{"formula": "In₂TeS₄", "sg": "I4/m", "case": "(100) face, 10.9 Å thick layer", "xc": "PBEsol", "electron affinity [eV]": 4.7}